DFT results

When layered hexagonal phase of GaN with a gadolinium cation fraction of 50%, constrained to stay flat (zero stress, one Ga24Gd24N48 special quasirandom structure (SQS)) is calculated with r2SCAN+rVV10, the volume/cation is 29.13 Å3 and the lattice constant ratio (c/a) is 1.340.